## Cs2Te (Fm-3m)
DD-r2SCANH with spin-orbit coupling results
excess of the least direct gap over the band gap by DD-r2SCANH: 0.41 eV

## pyrite-type cadmium peroxide
hybrid DFT (HSE06) results
computed least direct gap: 3.25 eV

## Sr₄Sn₃VO₁₂ (No. 1)
r2SCAN+U results
volume: 12.9 Å³ per atom

## beryllium carbonate (No. 152)
r2SCAN+rVV10 results
formation energy: -2.07 eV per atom
experimental value: BeCO3 (phase not stated): formation enthalpy = -1025.1 kJ/mol (298.15 K)

## BaAu₇As (No. 129)
DFT (r2SCAN) results
formation energy: -0.31 eV per atom

## KCdP (P63/mmc)
hybrid DFT (HSE06) results
computed least direct gap: 1.11 eV

## K₂NaOsO₆ (No. 225)
DFT (r2SCAN) results
largest atomic moment: 0.17 μB
magnetisation: 0.08 T
size of the spin polarisation at Fermi level: 100 %
lead of parallel spins over the best other order: 4 meV per magnetic atom

## Tl₂Cu₂SnTe₄ (No. 72), NSP calculation
r2SCAN+rVV10 results
volume: 29.6 Å³ per atom